DFT results

bare ruthenium(0001), RuO4 adsorbed on a full inhibitor layer of benzaldehyde (bound by benzaldehyde → C7H5O* + ½ H2; 2.5 per nm²), surface cell area 1.57 nm², p = 10 Pa; transition-state theory on optB88-vdW//r2SCAN+rVV10 (remark: not checked against measurements; with estimated vibrations); log10 of the equilibrium fractional coverage by the intact molecule, ignoring reactions (250 °C): 0.0
pristine am-InGaZnO4 surface, surface Zn atom (bonded to 3 O, and to Cl of the adsorbate; 1.2 Å below the adsorbate-free surface's top heavy atom) beside intact adsorbed SiCl4, surface coverage 0.86 nm⁻²; HSE06 ΔSCF on r2SCAN+rVV10 geometries (remark: its lab check passed, but had no case like this; one small patch, and a learned potential made the glass; at best metastable, as a reacted form is lower); core-level Zn 2p3/2 binding-energy shift (relative to the substrate's own line): 1.17 eV
amorphous oxide with a metal composition of In:Ga:Zn = 4:2:3, Zn atom (neighbours O at 1.93, 2.03, 2.31 and 2.31 Å; H at 1.61 Å; nearest metal In at 3.16 Å; 1.61 Å from the defect) at an O vacancy holding one H (charge -1; as H on metal; the missing O was bonded to 3 In and 1 Zn; nearest metals In at 1.9 Å, In at 2.2 Å, In at 2.2 Å, In at 2.4 Å and Zn at 2.9 Å); r²SCAN (remark: not checked against measurements; a learned potential made the glass; it may ionize in a larger cell; metals trap two of the electrons, and in HSE06 such forms are almost never as stable as charge +1; without the cell's charged background, about 0.2 eV higher per unit of positive charge; with the core hole its sign may differ); initial-state Zn 1s binding-energy shift (relative to its element's mean in the defect-free film): 0.05 eV; initial-state Zn 1s binding-energy shift (relative to the same atom without the defect): 0.16 eV
As dangling bond (backed by two Ga and one As) with added H near the interface of Al2O3 on As-terminated GaAs(001), depth 1.2 Å in GaAs from interface 2, between its lower As-terminated (001) face and Al2O3; HSE06 (remark: one site in one model); net spin moment (charge state 0): 0.00 μB
Hf0.5Zr0.5O2 doped with 12.5% V (cation-site basis) in the polar orthorhombic Pca2_1 phase, with 3.12% cation vacancies (cation-site basis) as charge compensation, zero stress, single Zr14Hf13V4O64 SQS, homogeneous polarization switching via Pbcm, O ions crossing the cation planes; LDA (remark: the same calculation in r2SCAN+rVV10 missed its lab check; real films switch at far lower fields); intrinsic coercive field from the path's steepest slope (forward): 13.3 MV/cm; intrinsic coercive field from the path's steepest slope (backward): 28.3 MV/cm
bare RuO2(110) surface, reaction aniline → C6H6N* + H* (by C-H scission), A = 1.18 nm² per cell; RPBE//r2SCAN+rVV10 (remark: r2SCAN+rVV10 missed its lab check on barriers; its electronic state is in doubt; r2SCAN+rVV10's magnetism here may be an artefact); activation barrier (from the adsorbed state): 0.64 eV; transition-state energy (relative to the separated reactants): 0.03 eV
cubic AlAs, Al-site Mo, defect density 1e20 cm-3, +1 charge state, 2 unpaired spins, 300 K, BTE-RTA, electron-phonon scattering not included; PBEsol (partly with r2SCAN force constants) + T-matrix and Boltzmann transport (remark: the same calculation in r2SCAN missed its lab check on dopants that give free carriers; the defect's scattering is probably a little low; leaves out scattering by the defect's spin or reorientation); phonon frequency (below which 50% of the heat is carried): 1.5 THz; phonon mean free path (below which 50% of the heat is carried): 310 nm
the gas-phase reaction SiCl3(NHiPr) → SiCl3 + NHiPr; PBE0-D3(BJ); Si-N distance to the leaving ligand in the reactant: 1.673 Å; total Wiberg-Mayer bond order to the leaving ligand: 0.91; relaxed force constant of the bond that breaks: 516 N/m; Bader charge on the leaving ligand in the reactant: -0.73 e; electronic dissociation energy to unrelaxed fragments: 442 kJ/mol
interstitial F in a stack of orthorhombic Hf0.5Zr0.5O2 between W(001) electrodes with 6.0 more O per nm², d = 2.5 Å from the electrode's outermost plane, interface 1, 7.5×10¹³ cm^-2; LAK (remark: one site in one model; the defect moves or rebonds away from this site); number of Bader electrons that the electrode gains from the defect: -0.57; Bader charge of the F atom: -0.81 e
gas-phase reaction Zr(iPr)(OMe)3 → ZrH(OMe)3 + propene; ωB97M-V//PBE0-D3(BJ) (remark: not checked against measurements); activation enthalpy at 298 K (one step): 132.6 kJ/mol; Gibbs energy of activation at 298 K and 1 bar (one step): 138 kJ/mol; Gibbs energy of activation at 500 K and 1 bar (one step): 141 kJ/mol; Gibbs energy of activation at 700 K and 1 bar (one step): 143 kJ/mol
gas-phase dissociative electron attachment e⁻ + SbH2(SMe) → SbH2 + SMe⁻; r2SCAN-D4//ωB97X-D3(BJ) (remark: not checked against measurements); thermochemical threshold energy at 0 K: 0.57 eV
EtOH adsorbed on Si(100)-(2×1), with one Cl on each dimer atom, molecular adsorbate, areal density 0.85 nm⁻²; r2SCAN+rVV10 (remark: not checked against measurements); adsorption energy (negative if bound): -0.25 eV
the gas-phase ion-pair formation e⁻ + SiCl2(NCO) → SiCl2⁺ + NCO⁻ + e⁻; r2SCAN-D4//ωB97X-D3(BJ) (remark: not checked against measurements); thermochemical threshold energy at 0 K: 9.34 eV
gas-phase dipolar dissociation e⁻ + Ni(C2H4)(CO)2 → Ni(C2H4)(CO)⁻ + CO⁺ + e⁻; r2SCAN-D4//ωB97X-D3(BJ) (remark: not checked against measurements; the double hybrid and the other functionals disagree); thermochemical threshold energy at 0 K: 15.17 eV
aqueous-phase oxidation of InCl2(H2O)-PH2 (a model cluster for InP) with H2O2 at the In-P bond, reactants plus 3 explicit H2O, etchant conc. 1 M, multistep oxidative route; ωB97M-V/SMD//B3LYP-D4 (remark: this method missed its lab check; probably too high, as this functional overestimates saddles with a long O-O bond; includes the metal's uptake of water; the metal may hold too few waters); Gibbs energy of the third transition state relative to the separated reactants (P-O forms, In-P breaks and O-O breaks, 25 °C): 110.9 kJ/mol
TiAl3 [I4/mmm], one N atom captured by the Ti monovacancy, N with 4 Al and 1 Ti neighbors, incl. vacancy formation, μ_N from NH3 with H2 released, μ_Ti from pure Ti; r2SCAN+rVV10 on rescaled r2SCAN geometries (remark: not checked against measurements); solution energy (without zero-point energy): 2.60 eV; solution energy (with zero-point energy from r2SCAN): 2.16 eV
O at the Σ9 (221)[1-10] symmetric tilt grain boundary in fcc Cu, interstitial, 5.21 solute atoms per nm²; r²SCAN; shortest O-Cu distance: 2.03 Å; shortest O-O distance: 2.53 Å; Bader charge of the O solute: -1.09 e; expansion normal to the boundary, relative to the clean one: 0.17 Å
gas-phase formation of MoH(O)F3 and Al(CH3)2F from MoOF4 and AlH(CH3)2 via ligand exchange; PW6B95-D3(BJ)//ωB97X-D3(BJ) (ωB97X-V for some structures) (remark: not checked against measurements); transition-state enthalpy at 298 K (relative to the separated reactants, singlet path, step 2 of 2): -101.0 kJ/mol
amorphous sp²-bonded BN, one He atom, at one cell's bottleneck, in a ring of 7 B and 7 N atoms, centred 2.01 Å from the nearest atom of the undisturbed glass, closest contact He to N 2.16 Å; PBE0-D3(BJ) on r2SCAN+rVV10 geometries (remark: not checked against measurements; the glass is a bond-switching model); barrier to permeation (highest point of the easiest path through the glass, relative to the free gas): 1.01 eV; barrier to diffusion (highest point of the easiest path through the glass, relative to the lowest site): 1.07 eV
previously adsorbate-free (10-10) face of AlN loaded with 4.3 HCl per square nanometer, removal of one surface atom as AlCl3(g), surface area of 0.93 nm² per cell; rev-vdW-DF2//r2SCAN+rVV10 (remark: not checked against measurements; an upper bound); removal energy (at the easiest site found, with any ligands taken from the surface): 6.94 eV
gaseous HfCl(NH2)3⁺, doublet, cation of: triamidochlorohafnium; ωB97X-D3(BJ); Hirshfeld charge on the Hf atom: 0.91 e; Hirshfeld charge on the Cl atom: -0.13 e; least positive Hirshfeld charge on one amido ligand: -0.05 e; most positive Hirshfeld charge on one amido ligand: 0.15 e; Hirshfeld spin population on the Hf atom: -0.05; Hirshfeld spin population on the Cl atom: 0.00
MFM capacitor at V = 0 (film: Pca21 Hf0.5Zr0.5O2 (111), both electrodes: Ru (0001)), 6 cation planes thick, ordered alloy, hcp Ru strained to fit the film, abrupt single-domain model, polarization counted from cubic fluorite, with 1 O added for each outermost cation at its top interface, polarized toward the top interface; r2SCAN+rVV10 (remark: not checked against measurements; includes any change in the interface's reconstruction); energy change from the stoichiometric interface (relative to O2 at 0 K, uncorrected): -2.74 eV per O added
amorphous In-Ga-O with In:Ga = 1:5, O atom (bonded to 1 In and 2 Ga at 1.81 to 2.16 Å), quenched structure 1, no defects; r2SCAN with semicore states (remark: such values missed their lab check; a learned potential made the glass); quadrupole coupling C_Q of ¹⁷O: 6.32 MHz
(CH3)2NNH2 on Ir(111); r2SCAN+rVV10//rev-vdW-DF2 (remark: the same calculation in rev-vdW-DF2 missed its lab check on binding energies); harmonic free energy of adsorption at 10 Pa (200 °C): -0.76 eV; harmonic free energy of adsorption at 10 Pa (300 °C): -0.48 eV; harmonic free energy of adsorption at 10 Pa (400 °C): -0.20 eV
Cu2O(100) with 5.6 bridging OH per nm² (a model of copper's native oxide), reaction O-H* + Mo(cht)(CO)3 → O-Mo(CO)3(cht·H)* (Mo(cht)(CO)3 = tricarbonyl(cycloheptatriene)molybdenum), 1.43 nm² cell, gas at 10 Pa; transition-state theory on HSE06-D3(BJ)//r2SCAN+rVV10 (remark: r2SCAN+rVV10 missed its lab check on sticking probabilities; a higher saddle may lie on the way; the product can fall back, so it assumes a further step that takes 1 s; with estimated vibrations); log10 of the net rate per site in s⁻¹, ignoring competing reactions (150 °C): -9.7; log10 of the net rate per site in s⁻¹, ignoring competing reactions (250 °C): -10.8; log10 of the net rate per site in s⁻¹, ignoring competing reactions (350 °C): -11.5; log10 of the net rate per site in s⁻¹, ignoring competing reactions (450 °C): -12.0
hexagonal ZnO (P63mc) with Mo substituting for 6.25% of the Zn atoms (2.6×10²¹ cm⁻³), neutral dopants in a periodic supercell, undoped r2SCAN lattice parameters, without SOC; LAK on r2SCAN geometries (remark: not checked against measurements); mean energy of the lowest majority-spin Mo d level in the conduction band (above the valence band edge): 2.99 eV; bottom of the lowest majority-spin Mo d level in the conduction band (above the valence band edge): 2.70 eV; top of the lowest majority-spin Mo d level in the conduction band (above the valence band edge): 3.27 eV; filling of the lowest majority-spin Mo d level in the conduction band: 69 %; share on Mo of the lowest majority-spin Mo d level in the conduction band: 67 %
the gas-phase dissociative electron attachment e⁻ + RuH4 → RuH3 + H⁻; B2GP-PLYP-D3(BJ)//ωB97X-D3(BJ) (remark: not checked against measurements); thermochemical threshold energy at 0 K: 2.43 eV
m-HfO2(-111) (clean), reaction Hf(NEtMe)4 → Hf(NEtMe)3* + NEtMe* (dissociative adsorption), A = 1.31 nm² per surface cell; ωB97M-V//r2SCAN+rVV10 (remark: not checked against measurements; a more strongly bound state lies off this path); adsorption energy before reaction (negative if bound): -3.99 eV
gaseous RuCl(CO)4⁺, singlet, cation of: tetracarbonylchlororuthenium; ωB97X-D3(BJ); Hirshfeld charge on the Ru atom: 0.46 e; Hirshfeld charge on the Cl atom: -0.15 e; least positive Hirshfeld charge on one carbonyl ligand: 0.14 e; most positive Hirshfeld charge on one carbonyl ligand: 0.19 e
reaction Al(iPr-amd)Cl2* → Al(iPr-amd)Cl* + Cl* on Al-terminated θ-CuAl2(001), iPr-amd: N,N'-diisopropylacetamidinate; harmonic transition-state theory on RPBE//rev-vdW-DF2 (remark: the reactant is unbound in this method, so this means little); log10 of the forward rate constant in s⁻¹ (200 °C): 11.1; log10 of the forward rate constant in s⁻¹ (300 °C): 11.5; log10 of the forward rate constant in s⁻¹ (400 °C): 11.8
3C-SiC [F-43m], F on C's site, 3C polytype, charge +2, spin 1/2, about C3v symmetry, nucleus: F with 1 Si at 1.82 Å, part of the defect, 2.35 Å from the atom with the most spin; HSE06 (remark: probably depends on the cell's size; in a test radical the isotropic part was over 25% off the all-electron value); principal ¹⁹F hyperfine value (smallest in size): 1084 MHz; principal ¹⁹F hyperfine value (middle in size): 1084 MHz; principal ¹⁹F hyperfine value (largest in size): 1099 MHz; core-polarization part of the isotropic ¹⁹F hyperfine coupling: 27.3 MHz
β-Si3N4(0001) slab capped with 6.0 NH2/nm² and 6.0 NH/nm², etch step (*N)2(*NH)Si(OH) + H2O(g) → (*N)2Si(OH)2···*NH2 (H2O adding across the Si-N back bond (to *NH)), simulation cell of 1.50 nm²; r2SCAN+rVV10 (remark: not checked against measurements); adsorption energy before reaction (negative if bound): -0.56 eV; reaction energy (from the separated reactants to the product): 0.96 eV